DFT results

Q: What does HSE give for F substituting for O (4-fold site) in Co4B6O13 in I-43m (1 in 26) (remark: not the ground state)?
A: The computed maximum gap around the Fermi energy is 3.582 eV, the computed gap between the highest occupied and lowest unoccupied levels is 0.353 eV, the M_tot per cell is 23 μB and the largest local magnetic moment (spin contribution) is 2.642 μB.

Q: What does MS0 give for La2Pd2Sn(1 0 1) surface in P4/mbm (12.2 Å film)?
A: The density of states N(E) averaged over approximately EF ± 0.2 eV is 0.603 states/eV per atom.

Q: What does GGA-PBEsol give for M'-YbTaO4(0 1 0) surface (10.7 Å film) (remark: 4f levels left out)?
A: The computed lowest direct bandgap is 4.185 eV.

Task: estimate the r²SCAN result for Sr2Ti2AsSbOF2(1 0 0) surface in I4mm (8.1 Å film).
Answer: E_surf 1.02 J m-2